DFT results

crystal; case; theory; remark; result
F occupying the oxygen site in a-InGaZnO4; Fermi level at the conduction band edge, reference states ½F2 and ½O2, oxygen site with original nearest neighbors Zn (1.91 Å) and In (2.09, 2.18, 2.27 Å); r2SCAN meta-GGA; "a learned potential made the glass; not checked against measurements; one site in one model; in a larger cell the conduction band may take its electrons"; E_form, charge state -1 0.64 eV
CCHO(ads) on Ru(0001); -; RPBE//rev-vdW-DF2; the same calculation in rev-vdW-DF2 missed its lab check; E_f [CH4(g)/H2O(g)/H2(g) reference] 3.33 eV
(CH3)3CNH(ads) on Mo(111); -; r²SCAN+rVV10//rev-vdW-DF2; the same calculation in rev-vdW-DF2 missed its lab check; E_f [CH4(g)/NH3(g)/H2(g) reference] 1.11 eV
P(CH3)2 on Al-terminated θ-CuAl2(001); -; r²SCAN+rVV10//rev-vdW-DF2; the same calculation in rev-vdW-DF2 missed its lab check; E_f [CH4(g)/PH3(g)/H2(g) reference] -0.18 eV
CH2CHCH2 on Ir(111) with 3.7 preadsorbed CH3C per nm²; cell cross-section 1.61 nm^2; RPBE//rev-vdW-DF2; the same calculation in rev-vdW-DF2 missed its lab check on clean surfaces; ΔE_f [CH4(g)/H2(g) reference] 3.33 eV
CHCC adsorbed on tetragonal MoSi2(110) with mixed Mo/Si termination; -; r²SCAN+rVV10//rev-vdW-DF2; the same calculation in rev-vdW-DF2 missed its lab check; ΔE_f [CH4(g)/H2(g) reference] 4.74 eV
CHC(C)O(ads) on Rh(211); -; rev-vdW-DF2; this method missed its lab check; E_f [CH4(g)/H2O(g)/H2(g) reference] 3.45 eV
Rh(CH2CHCH2)(CH2CHCH) adsorbed on Al/Rh-terminated RhAl(110); -; r²SCAN+rVV10//rev-vdW-DF2; the same calculation in rev-vdW-DF2 missed its lab check; formation energy w.r.t. Rh(s) + CH4(g) + H2(g) 5.50 eV
SiBrI adsorbed on Si-terminated C54-TiSi2(111); -; r²SCAN+rVV10//rev-vdW-DF2; "the same calculation in rev-vdW-DF2 missed its lab check; some starts fell apart, so it may be short-lived"; ΔE_form (ref. HBr(g), SiH4(g), HI(g), H2(g)) -2.23 eV
adsorbed CH3NH on Si/Ti-terminated Ti5Si3(0001); -; RPBE//rev-vdW-DF2; "the same calculation in rev-vdW-DF2 missed its lab check; its magnetic state may differ from rev-vdW-DF2's; the program warned about an electronic state"; E_f [CH4(g)/NH3(g)/H2(g) reference] 0.21 eV
CHNC adsorbed on Si-terminated IrSi(011) (axes b < a < c); -; r²SCAN+rVV10//rev-vdW-DF2; the same calculation in rev-vdW-DF2 missed its lab check; E_f [CH4(g)/NH3(g)/H2(g) reference] 4.22 eV
CH3C(O)O(ads) on Cu(111); -; r²SCAN+rVV10//rev-vdW-DF2; the same calculation in rev-vdW-DF2 missed its lab check; E_f [CH4(g)/H2O(g)/H2(g) reference] 1.74 eV
Cl interstitial in amorphous In-Ga-Zn-O (In:Ga:Zn = 2:3:1); at a site where it is a chloride anion at net charge -1, Cl bound to neighboring In at 2.54 Å and Ga at 2.56 Å, electron chemical potential at the CBM, μ_Cl = ½μ(Cl2); HISS; "a learned potential made the glass; not checked against measurements; one site in one model"; E_form, charge state -1 -1.66 eV
adsorbed CH2CCC on Co/Si-terminated CoSi(100); -; rev-vdW-DF2; this method missed its lab check; ΔE_f [CH4(g)/H2(g) reference] 5.68 eV
adsorbed IrH(PF3)2 on Al/Ir-terminated IrAl(110); -; optB88-vdW//rev-vdW-DF2; the same calculation in rev-vdW-DF2 missed its lab check; E_f (vs. Ir(s), HF(g), PH3(g), H2(g)) -5.82 eV
fluorine substituting for oxygen in amorphous indium gallium zinc oxide (In:Ga:Zn = 3:2:1); O site with Ga, Zn and In neighbors at 1.82, 1.88 and 2.14 Å in the pristine host, Fermi level at the CBM, relative to ½F2 and ½O2; r2SCAN meta-GGA; "a learned potential made the glass; not checked against measurements; one site in one model"; E_form, charge state +1 -1.14 eV
Ni(CO)3/NiSi(111) adsorption system (Ni/Si-terminated, precovered with 5.2 Si atoms nm⁻²); cell cross-section 1.16 nm^2; optB88-vdW//rev-vdW-DF2; the same calculation in rev-vdW-DF2 missed its lab check on clean surfaces; E_f (vs. Ni(s), CH4(g), H2O(g), H2(g)) 4.63 eV
interstitial H near the interface of amorphous HfO2 on amorphous In3GaZn2O8; 3.0 Å into the amorphous In3GaZn2O8 from interface 1, bonded to 1 O at charge +1, bonded to 2 O at charge -1, Fermi level at the VBM of amorphous In3GaZn2O8, against H2 molecules; r2SCAN meta-GGA; "one site in one model; not checked against measurements"; E_form(q = +1) -1.87 eV
cyclic C(CH2CH3)CH2CH2CH2CH2 adsorbed on the Co(0001) surface; -; r²SCAN+rVV10//rev-vdW-DF2; the same calculation in rev-vdW-DF2 missed its lab check; ΔE_f [CH4(g)/H2(g) reference] 5.64 eV
SiIOH adsorbed on Ru/Si-terminated CsCl-type RuSi(110); -; RPBE//rev-vdW-DF2; the same calculation in rev-vdW-DF2 missed its lab check; ΔE_form (ref. H2O(g), SiH4(g), HI(g), H2(g)) -1.84 eV
interstitial H atom in the vicinity of the a-Hf0.5Zr0.5O2/a-SiO2 interface; on the a-SiO2 side, 1.3 Å from interface 1, bonds: 1 O at charge +1, 1 Si at charge -1, Fermi level at the valence band maximum of a-Hf0.5Zr0.5O2, chemical potential from H2 molecules; HISS; "one site in one model; the H stays a proton, with its electrons on the stack's own atoms; not checked against measurements"; E_form(q = 0) 1.93 eV
atomic H adsorbed on Al/Ni-terminated NiAl(110) precovered with 7.5 Al(CH3) per nm²; cell cross-section 0.94 nm^2; rev-vdW-DF2; this method missed its lab check on clean surfaces; "ΔE_f (vs. H2(g)) -0.09 eV; change in E_ads with respect to the pristine surface (positive = less strongly bound) 0.22 eV"